* ScZrZn2 [P4/mmm], (110) face, 9.2 Å thick layer: r²SCAN surface energy 1.54 J/m²
* GaAlB2P4 [Cm], (010) surface, 3.5 Å film: GGA-PBEsol surface energy 0.80 J/m²